Calculated properties

At the HSE06 ΔSCF on r2SCAN+rVV10 geometries level, a surface Hf atom (bonded to 6 O, and to N of the adsorbate; 3.0 Å below the adsorbate-free surface's top heavy atom) beside intact adsorbed aniline on OH-terminated amorphous HfO₂ (6.7 OH nm⁻²) (adsorbate coverage of 0.84 per nm²) (remark: its lab check passed, but had no case like this; one small patch, and a learned potential made the glass; its calibration, in a metal, may not carry over; less sure for a transition metal in a compound) shows a core-level Hf 4f7/2 binding energy (from the vacuum level of the adsorbate-free surface, calibrated to one measured line) of 20.83 eV.